Calculations on a CuInP2S6-type monolayer of CuSbP2S6 (in a form with no polar shift, on the polar form's lattice) with HSE06 on r2SCAN+rVV10 geometries (remark: not checked against measurements) yield an energy measured from the polar state of 236.70 meV per 10-atom cell.

With r2SCAN, we obtain for CuInP2Se6 (monolayer, CuInP2S6-type) (biaxially strained by +4%, polar distortion removed, polar-phase cell retained) (remark: not checked against measurements) an energy measured from the polar state of 291.52 meV per 10-atom cell.